{"compound": "Sn3SiSe6O2", "space_group": "C222", "method": "hybrid DFT (HSE06)", "remark": "doubtful: it includes the strain energy of another functional's geometry", "energy of mixing from Sn3SiO8 and Sn3SiSe8 in the C222 structure [meV/atom]": 134.8}
{"compound": "monoclinic Sn3SiSe5O3", "space_group": "C2", "method": "DFT (r2SCAN)", "remark": "doubtful: the cell and its end members may not have kept one structure", "energy of mixing from Sn3SiO8 and Sn3SiSe8 in the C222 structure [meV/atom]": 303.4}